First-principles data

DFT (PBEsol) run on α-quartz SiO2(10-10) with 7.6 vicinal silanols per nm², band of the torsion of OH bonded to Si (mixed with the motion of the slab's own bonds; skeletal bend at Si bonded to four O; 5 modes per cell), 1.3 nm² cell (remark: such values missed their lab check in r2SCAN+rVV10; less sure, as it couples to atoms that were held) finished: intensity-weighted average harmonic wavenumber = 829 cm⁻¹